{"formula": "InP(001) 2×2 surface under H coverage", "case": "neutral O atom on P's site, one H on each dimer, 1.39 nm² cell", "xc": "r2SCAN+rVV10", "remark": "this method missed its lab check", "segregation energy from the ninth atomic layer to the third atomic layer (negative if favourable) [eV]": -0.60, "segregation energy from the ninth atomic layer to the fifth atomic layer (negative if favourable) [eV]": -0.07, "segregation energy from the ninth atomic layer to the seventh atomic layer (negative if favourable) [eV]": -0.11}